Calculated properties

- CaPbSn₂O₆ (space group P4/mmm, no. 123): PBE (remark: without LO-TO splitting) highest zone-center phonon frequency 749 cm⁻¹
- ordered Ta₀.₅Nb₀.₅P (space group Imm2, no. 44), -0.5% strain applied along the [100] axis: PBEsol (remark: doubtful: the k-mesh, or the interpolation on it, may be too coarse; without LO-TO splitting) highest zone-center phonon frequency 401 cm⁻¹
- MgZrHg₆ (space group P-6m2, no. 187): PET-OMat-S (machine-learned potential) (remark: without LO-TO splitting) highest zone-center phonon frequency 173 cm⁻¹
- ordered Ba₀.₅Ca₀.₅RuO₃ (space group I-42m, no. 121): MACE-MPA-0 (machine-learned potential) (remark: without LO-TO splitting) highest zone-center phonon frequency 581 cm⁻¹
- ordered Si₀.₂₅Ge₀.₇₅ (space group P-6m2, no. 187): LDA (remark: without LO-TO splitting) highest zone-center phonon frequency 464 cm⁻¹
- SnSi₂Ge₃ (space group P3m1, no. 156): LDA (remark: without LO-TO splitting) highest zone-center phonon frequency 394 cm⁻¹
- tetragonal hafnium oxide, +1% strain applied along the [001] axis: PBE (remark: without LO-TO splitting) highest zone-center phonon frequency 659 cm⁻¹ [expt.: unstrained HfO2 (monoclinic, P21/c): highest zone-centre phonon 774 cm⁻¹ (highest Raman-active mode, Raman spectroscopy)]
- NbC (space group P63/mmc): PET-MAD-S 1.6 (machine-learned potential) (remark: without LO-TO splitting) highest zone-center phonon frequency 788 cm⁻¹
- ordered Sc₀.₂₅Al₀.₇₅N (space group P3m1, no. 156): PBEsol (remark: without LO-TO splitting) highest zone-center phonon frequency 795 cm⁻¹
- YPd₃Ge (space group P4mm, no. 99): PBE (remark: without LO-TO splitting) highest zone-center phonon frequency 280 cm⁻¹
- PtNiSi (space group F-43m, no. 216), under an applied pressure of 10 GPa: PET-OMat-S (machine-learned potential) (remark: without LO-TO splitting) highest zone-center phonon frequency 295 cm⁻¹
- VSnS₄ (space group P3m1, no. 156): PET-OMat-S+D3(BJ) (machine-learned potential) (remark: without LO-TO splitting) highest zone-center phonon frequency 382 cm⁻¹